DFT results

Hf4BC3 (space group No. 221), +0.8% uniaxial strain parallel to [111]
functional: PBEsol
DOS within ~0.2 eV of EF: 0.264 states/eV per atom
ΔE vs. the undeformed cell: 0.868 meV per atom
uniaxial stress σ (positive in tension): 2.859 GPa

inverse Heusler Mn2CoGe, (001) in-plane biaxial strain of -2.25%, no out-of-plane cell relaxation
functional: LDA
DOS within ~0.2 eV of EF: 0.829 states/eV per atom
average Fermi velocity: 1.347 10⁵ m/s
spin polarization near the Fermi level: 86.66 %
largest local spin magnetic moment μ_spin: 2.347 μB
spin-orbit-induced magnetic anisotropy energy (positive for an easy axis): 0.021 meV per atom
MAE density (easy axis if positive): 0.331 MJ/m³

MnCo2Sn (space group No. 225)
functional: OFR2
DOS within ~0.2 eV of EF: 0.340 states/eV per atom
average Fermi velocity: 5.292 10⁵ m/s
spin polarization near the Fermi level: 74.43 %
largest local spin magnetic moment μ_spin: 3.229 μB
lab value: ordered moment 3.6 μB (L2_1, for Mn)

Pt7Cu (space group No. 225), external pressure of 10 GPa
functional: vdW-DF-cx
DOS within ~0.2 eV of EF: 1.161 states/eV per atom

Ta5W4Co (space group No. 123)
functional: LDA
DOS within ~0.2 eV of EF: 0.676 states/eV per atom

MnSi2 (space group Fm-3m)
functional: SCAN
DOS within ~0.2 eV of EF: 0.433 states/eV per atom
average Fermi velocity: 6.299 10⁵ m/s
spin polarization near the Fermi level: -24.55 %
largest local spin magnetic moment μ_spin: 2.052 μB

Ba2Pt6Si (space group C2/m), on the lattice of Ca2Pt6Si
functional: r²SCAN
DOS within ~0.2 eV of EF: 0.267 states/eV per atom

MnP-type zirconium monotelluride, external pressure of 3 GPa
functional: HSE06
DOS within ~0.2 eV of EF: 0.312 states/eV per atom